Computed values

When a Cu_Zn-Na_Zn pair in zincite (zinc(II) oxide) (charge -1, spin 1/2, about Cs symmetry, nucleus: O with 3 Zn at 1.96 to 1.98 Å and 1 Cu at 1.99 Å, 1.99 Å from the atom with the most spin) is calculated with r²SCAN on HSE06 geometries, the ¹⁷O quadrupole coupling constant is -0.85 MHz and the local spin population from Voronoi analysis is 0.035 electrons. When cleavage through a sheet of interstitial H in the (111) plane of CoSi2 (cobalt disilicide) (Fm-3m) (C1 fluorite type, H density 2.05 nm⁻² (1/4 planar primitive cells), cell kept neutral, split between atomic planes 1.53 Å apart, Si as the outermost layer on each side, H ending up on the relaxed post-cleavage surface) is calculated with r2SCAN, the H Bader charge is -0.43 e, the shortest hydrogen-cobalt distance is 1.591 Å and the H height above the topmost host atom is 0.86 Å. We ran ωB97X-D3(BJ) on the reactant complex of the gas-phase protolysis Cu(dmap)2 + CH3CH(CH3)OH → Cu(CH3CH(CH3)O)(dmap) + Hdmap (doublet; Hdmap: 1-dimethylamino-2-propanol, dmap: 1-dimethylamino-2-propoxide) and found that its scissile Cu–O bond distance is 1.89 Å, its bond order (Mayer) of the Cu–O bond broken on going from reactants to products is 1.05, its scissile H–O bond distance is 0.99 Å, its bond order (Mayer) of the H–O bond broken on going from reactants to products is 0.90, its Cu–O separation for the bond created by the reaction is 3.97 Å and its Mayer bond index of the Cu-O bond that the reaction creates is 0.00. We ran r2SCAN on an added carbon atom in amorphous Ti35Si22N43 (one cell, most favorable site, Ti–2.04/2.11/2.11/2.12/2.15/2.18 Å) (remark: a most stable site has a host atom moved to another place, and a lower one may have been missed; a learned potential made the glass) and found that its net Bader charge of the carbon atom is -2.08 e, its approximate partial volume of C is 7.1 Å³ and its Δr_max over all host atoms (found for N) is 2.98 Å. When aluminum in place of silicon close to where SiO2 meets the polar surfaces of the 4H polytype of SiC (1.3 Å into the amorphous SiO2 from interface 2, the C face, (000-1), of 4H-SiC against SiO2, at a site bonded to 1 C + 3 O, Fermi level at the VBM of 4H-SiC, against fcc Al and Si) is calculated with HSE06 (remark: one site in one model; a hybrid's energy for a metal is a doubtful reference; not checked against measurements), the ΔHf (q = +1) is 2.09 eV, the ΔHf (q = 0) is 2.21 eV and the ΔHf (q = -1) is 2.56 eV. We ran HISS on Al on Si's site near the interface of pseudomorphic Si0.75Ge0.25 on Si(001) (2.0 Å into the Si from interface 1, at a site bonded to 4 Si, Fermi level at the VBM of Si0.75Ge0.25, against fcc Al and Si) (remark: one site in one model; a hybrid's energy for a metal is a doubtful reference; not checked against measurements) and found that its ΔHf (q = -1) is 1.23 eV. We ran optB88-vdW//rev-vdW-DF2 on the reaction SiH3Cl* → SiH3* + Cl* on Si-terminated PtSi(011) (axes b < a < c) precovered with 17.7 Pt per nm² (supercell area of 1.58 nm²) (remark: not checked against measurements; an adsorbed state may be short-lived; it may split as it lands; a bond is so stretched that an adsorbate may be little more than its pieces) and found that its reaction energy at infinite separation of the adsorbed species is -1.08 eV. We ran HSE06-D3(BJ)//r²SCAN+rVV10 on the reaction SnH4(g) → SnH3* + H* (dissociative adsorption; SnH3 goes to the Sn atom and H to the Ge atom) at the two atoms of one dimer (bare Ge and bare Sn) on adsorbate-free Ge(001)-(2×1) (2.56 nm² supercell) (remark: not checked against measurements) and found that its E_ads before reaction (negative = bound) is -0.68 eV and its E(product, best site found) − E(separated reactants) is -1.79 eV. We ran HSE06 on Pt_Ga in 3C-gallium(III) phosphide (charge +1, spin 1, about Cs symmetry, nucleus: P with 1 Pt at 2.34 Å and 3 Ga at 2.38 to 2.39 Å, 2.34 Å from the atom with the most spin) (remark: the ground state is unsure; the isotropic part lacks core polarization) and found that its ³¹P HFC Axx (principal value of smallest magnitude) is 60.7 MHz, its ³¹P principal hyperfine coupling constant (intermediate in magnitude) is 76.8 MHz and its largest-magnitude principal value of the ³¹P hyperfine tensor is 192 MHz. When a Be_B-C_N pair in h-boron nitride (P6_3/mmc) (at the measured lattice, charge 0, spin 1, about C2v symmetry, nucleus: B with 3 N at 1.41 to 1.47 Å, 3.05 Å from the atom with the most spin, mean of 2 alike) is calculated with r²SCAN on HSE06 geometries (remark: the ground state is unsure), the ¹¹B quadrupolar coupling constant CQ is 3.80 MHz and the local spin population from Voronoi analysis is 0.004 electrons. We ran HSE06 on a N_O-Vac_O pair in zircon (ZrSiO4) (charge +2, spin 1/2, about Cs symmetry, nucleus: O with 1 Si at 1.63 Å and 2 Zr at 2.13 to 2.31 Å, 2.72 Å from the atom with the most spin, mean of 2 alike) and found that its isotropic ¹⁷O hyperfine constant A_iso is -12.4 MHz, its ¹⁷O anisotropic hfi parameter (A∥ − a)/2 is -5.20 MHz, its ¹⁷O quadrupole coupling constant is -2.74 MHz, its asymmetry of the EFG tensor is 0.88, its local spin population from Voronoi analysis is 0.029 electrons and its local s-channel spin population (PAW-sphere projection) is 0.002 electrons. When the Ge-Ge bond of the germanium cluster model GeH(GeH3)2-GeH3 undergoing oxidation by H2O2 plus NH3 in aqueous solution (+3 explicit H2O, [preassociated etchant] = 1 M, one-step oxidation) is calculated with ωB97M-V/C-PCM//B3LYP-D4 (remark: this method missed its lab check), the Gibbs free energy of the reactant complex relative to the separated reactants at 25 °C is 38.8 kJ/mol, the ΔG‡ relative to separated reactants for 2 Ge-O bonds forming, Ge-Ge bond breaking and O-O bond breaking, 25 °C is 145.1 kJ/mol and the Gibbs free energy change from the separated reactants to the product complex at 25 °C is -293.3 kJ/mol. We ran PBEsol ΔSCF on r²SCAN+rVV10 geometries on an N atom (in C6H18N3Ti; bonded to 2 C and Ti; one of 2 alike) of the adsorbed product of the step Ti(NMe2)4 → Ti(NMe2)3* + NMe2* on clean GaAs(110) slab (surface coverage 0.74 nm⁻²) (remark: not checked against measurements; the product may have lower forms; less sure, as electrons probably drifted into a level that the hole pulls down) and found that its N 1s XPS chemical shift vs. N bonded to 2 C and Ti in gas-phase Ti[N(CH3)2]4 is 0.56 eV. When Mn at the Σ9 (221)[1-10] symmetric tilt grain boundary in fcc Rh (with 1.15 solute atoms per square nanometre) is calculated with r2SCAN (remark: this method missed its lab check), the segregation energy at the most stable site, relative to the most stable site in bulk Rh (negative = bound) is -0.12 eV. When a Ga atom (with a share of the trapped electrons; neighbours O at 1.88, 1.88 and 1.93 Å; nearest metal Ga at 2.56 Å; 1.51 Å from the defect) at an O vacancy (charge 0; the missing O was bonded to 2 In and 2 Ga; nearest metals Ga at 1.5 Å, Ga at 1.7 Å, In at 2.5 Å, In at 2.7 Å and In at 3.6 Å) in indium gallium oxide (amorphous, 3 In per 1 Ga) is calculated with HSE06 ΔSCF on r²SCAN geometries (remark: not checked against measurements; a learned potential made the glass), the Ga 2p core-level binding energy shift relative to the Ga average in the defect-free film is -0.14 eV. We ran PBEsol on HSE06 geometries on a S_C-Si_C pair in diamond (carbon) (Q = -1, S = 1/2, point group ~Cs) and found that its total carbon spin population is 0.77 electrons, its total sulfur spin population is 0.21 electrons and its total silicon spin population is 0.01 electrons. When H on Te's site in ZnTe (F-43m) (charge +1, H relaxed off the site, like an interstitial beside a vacancy, no free-carrier scattering, 1e20 defects/cm³) is calculated with r²SCAN + T-matrix and Boltzmann transport (remark: this method missed its lab check on dopants that give free carriers), the avg. phonon-defect scattering rate (ΔM only, f = 0.5 THz) is 0.080 ns⁻¹, the avg. phonon-defect scattering rate (ΔM only, f = 1 THz) is 1.3 ns⁻¹, the avg. phonon-defect scattering rate (ΔM only, f = 1.5 THz) is 9.2 ns⁻¹ and the avg. phonon-defect scattering rate (ΔM only, f = 2 THz) is 36 ns⁻¹. We ran ωB97M-V//ωB97X-D3(BJ) on the gas-phase dissociative electron attachment e⁻ + ScCl2(NiPr2) → ScCl2⁻ + NiPr2 (remark: not checked against measurements) and found that its thermodynamic threshold (T = 0 K) is 2.38 eV. When the etch step *NiBr + *Br → NiBr2(g) (the Ni is an adatom, and takes Br from the terrace) on Ni(111) with 1.2 Br/nm² on the terrace (0.83 nm² supercell) is calculated with rev-vdW-DF2//r²SCAN+rVV10 (remark: not checked against measurements; the open-shell product is less sure), the reaction energy to the separated products is 3.21 eV and the desorption energy of the gaseous reaction product is 3.36 eV. We ran r2SCAN on Sn_Ta in TaSi2 (tantalum disilicide) (P6_222) (remark: not checked against measurements) and found that its dissolution energy of Sn with elemental bulk Sn and Ta as reference states is 5.82 eV. When the transition state in the aqueous oxidation of the Ge-H bond of Ge(SiH3)3-H (a cluster model of SiGe) by peracetic acid with HF (3 further explicit waters, etchant at 1 mol/L, its parts already together, one-step oxidation; at this point: Ge-O forms, H-O forms, Ge-H breaks and O-O breaks) is calculated with B3LYP-D4/C-PCM, the Ge–H(leaving group) distance is 1.636 Å, the imaginary frequency (absolute value) is 778 cm-1, the length of the partially formed Ge-O bond is 3.016 Å and the ∠(forming bond, bond to LG) is 9 °. We ran r²SCAN+rVV10 on a Nb adatom on Pt(111) (remark: this method missed its lab check on metal adatoms; the program warned about an electronic state) and found that its adsorption energy relative to the free atom (negative = bound) is -7.006 eV. We ran r2SCAN on a Ca_Ga-Be_i pair in alpha-gallium(III) nitride (charge +1, C1 but nearly Cs symmetry, local vibrational mode: the 5th highest of 9 found about its light atoms, in a phonon gap) (remark: further local modes may be missing) and found that its fraction of the mode's kinetic energy on a nearby N atom (3rd largest contribution among 3 such atoms) is 0.07. When Au on Si's site next to interstitial vanadium (V, which isn't a vacancy) in diamond cubic Si (Fd-3m) (in its lowest form at each charge) is calculated with DD-r²SCAN, the charge-state -1 relaxation volume, Fermi level pinned to the valence band edge is 8.8 Å³, the defect relaxation volume in charge state -1 at EF = E_CBM is 11.5 Å³, the rate of change of the formation energy with equibiaxial tensile strain in (001), charge -1, Fermi level at the top of the valence band is -69 meV/%, the lowest slope of formation energy vs. tensile strain among defect orientations, uniaxial stress along [110], charge -1, Fermi level at the valence band maximum is -58 meV/% and the maximum strain derivative of the defect formation energy over orientations, uniaxial tension along [110], charge state -1, Fermi level at the VBM is -7 meV/%. We ran B2GP-PLYP-D3(BJ)//ωB97X-D3(BJ) on the gas-phase dissociative ionization e⁻ + MnCp(CO)2(NCMe) → MnCp(CO)2⁺ + MeCN + 2 e⁻ (NCMe: acetonitrile) (remark: not checked against measurements; a ground state's spin is unsure) and found that its thermodynamic threshold (T = 0 K) is 9.02 eV. When atomic aluminum adsorbed on molybdenum (110) with aluminum preadsorbed at 14.3 atoms/nm² (supercell area of 1.12 nm²) is calculated with rev-vdW-DF2, the d_min(Al_ads-Al_surf) is 2.59 Å. We ran DD-PBE0 on HSE06 geometries on Ti on Si's site next to interstitial O in 4H-SiC (P63mc) (4H polytype, charge +1, spin 1/2, on the quasi-cubic site of Si, about Cs symmetry) and found that its total carbon spin population is 0.73 electrons, its total oxygen spin population is 0.07 electrons, its total silicon spin population is 0.07 electrons and its total titanium spin population is 0.14 electrons. When the reactant complex of the gas-phase protolysis W((CH3)3CN)2(N(CH3)2)2 + CH3OH → W((CH3)3CN)2(N(CH3)2)(CH3O) + HN(CH3)2 (singlet) is calculated with ωB97X-D3(BJ), the scissile W–N bond distance is 1.98 Å, the bond order (Mayer) of the W–N bond broken on going from reactants to products is 0.95, the scissile H–O bond distance is 0.97 Å, the bond order (Mayer) of the H–O bond broken on going from reactants to products is 0.92, the W–O separation for the bond created by the reaction is 3.81 Å and the Mayer bond index of the W-O bond that the reaction creates is 0.04. When a surface Hf atom (bonded to 5 O and F, and to C of the adsorbate; 3.3 Å below the adsorbate-free surface's top heavy atom) beside intact adsorbed AlMe3 on amorphous HfO2 with a surface fluorine density of 6.7 nm⁻² (surface coverage 0.84 nm⁻²) is calculated with HSE06 ΔSCF on r²SCAN+rVV10 geometries (remark: its lab check passed, but had no case like this; one small patch, and a learned potential made the glass; the surface is metastable, as it has a lower form; less sure for a transition metal in a compound), the Hf 4f7/2 core-level shift with respect to the substrate line is 0.83 eV. We ran HSE06 on r²SCAN geometries on a Ga atom (bonded to 4 O; 3.55 Å from the defect) at an O vacancy (charge 0; the missing O was bonded to 1 In, 2 Ga and 1 Zn; nearest metals In at 1.6 Å, Ga at 1.6 Å, Ga at 2.7 Å, Zn at 3.1 Å and Ga at 3.2 Å) in amorphous 3:2:1 indium-gallium-zinc oxide (remark: such values missed their lab check; a learned potential made the glass; the structure isn't a minimum in HSE06) and found that its ⁷¹Ga NMR quadrupolar coupling parameter C_Q is 8.5 MHz. When gaseous NiH(dmap) (name: (1-dimethylamino-2-propoxo)hydridonickel) is calculated with binary-encounter-Bethe (BEB) theory on G0W0 levels//ωB97X-D3(BJ) (remark: not checked against measurements), the Maxwellian electron-impact ionization rate coefficient at Te = 2 eV is 5.1e-16 m³/s, the Maxwellian electron-impact ionization rate coefficient at Te = 3 eV is 3.9e-15 m³/s, the Maxwellian electron-impact ionization rate coefficient at Te = 5 eV is 2.5e-14 m³/s and the Maxwellian electron-impact ionization rate coefficient at Te = 10 eV is 1.4e-13 m³/s. We ran r²SCAN+rVV10 on non-polar orthorhombic Hf0.75Zr0.25O2 (space group Pbcn) doped with 6.25 cat.% Al and charge-balanced by oxygen vacancies on 1.56% of oxygen sites (σ = 0, single SQS configuration, Hf23Zr7Al2O63) (remark: not checked against measurements) and found that its pseudocubic lattice parameter, shortest axis is 4.924 Å, its intermediate axis length of the pseudocubic unit cell is 5.161 Å and its largest pseudocubic lattice parameter is 5.623 Å.